DFT results

According to DFT-r2SCAN, SrPt3ZnB in P6/mmm has a unscreened plasma energy of free electrons of 4.78 eV, a least unscreened plasma energy over polarisations of 3.92 eV, a lowest plasmon of 13.04 eV, a plasmonic quality −ε1/ε2 at 633 nm of 0.43, a sunlight absorbed by an opaque piece of 40 % and a daylight through a 10 nm film of 29 %.

At the r²SCAN+rVV10 level, Y3Sb2As in I4/mmm shows a unscreened plasma energy of free electrons of 1.93 eV, a lowest plasmon of 15.43 eV, a sunlight absorbed by an opaque piece of 61 %, a daylight through a 10 nm film of 37 %, a width of hyperbolic range of 0.00 eV and a mean interband ε2 from 800 to 2500 nm of 8.3.

According to DFT-r2SCAN, Ir4InSb12 in Im-3 has a unscreened plasma energy of free electrons of 2.25 eV, a lowest plasmon of 16.33 eV, a sunlight absorbed by an opaque piece of 52 %, a daylight through a 10 nm film of 14 % and a mean interband ε2 from 800 to 2500 nm of 8.5.

According to DFT-r2SCAN, the Mg-Rh-Pt compound Mg5RhPt6 in #71 has a unscreened plasma energy of free electrons of 3.79 eV, a least unscreened plasma energy over polarisations of 2.84 eV, a lowest plasmon of 16.24 eV, a plasmonic quality −ε1/ε2 at 633 nm of 0.45, a sunlight absorbed by an opaque piece of 33 % and a daylight through a 10 nm film of 22 %.